Compound	Space group	Method	Permittivity at 633 nm (ε1)	Permittivity at 633 nm (ε2)
tetragonal Cu₂Se	P42₁2, No. 90	DFT-r2SCAN	7.5	5.5
tetragonal Mn₃Zn	P4/mmm, No. 123	DFT-r2SCAN	0.04	13
orthorhombic LaGaAl₂	Amm2, No. 38	DFT-r2SCAN	-8.2	31
trigonal Y₄C	P3̄m1, No. 164	DFT-r2SCAN	5.6	15